DFT results

rutile TiO2 in P42/mnm, Hg on Ti's site, charge -1, spin 1/2, about Ci symmetry, nucleus: Ti with 6 O at 1.83 to 2.00 Å, 3.0 Å from the atom with the most spin, mean of 2 alike by DD-PBE0 on HSE06 geometries (remark: this charge is never the stable one) => isotropic HFCC of titanium-47 0.90 MHz, dipolar hyperfine constant T for ⁴⁷Ti (A∥ = a<sub>iso</sub> + 2T) -0.12 MHz, nuclear quadrupole coupling constant C<sub>Q</sub> of ⁴⁷Ti 29.2 MHz, site spin magnetisation (Voronoi-cell integration) -0.009 electrons